| crystal | system | method | average nearest-neighbor distance ⟨d_NN⟩ [angstrom] | geometric slab thickness excluding atomic radii [angstrom] | shortest interatomic distance [angstrom] |
|---|---|---|---|---|---|
| rutile-type iridium oxide | (1 0 0) surface plane, 9.0 Å film | DFT-PBEsol | 1.946 | 8.671 | 1.934 |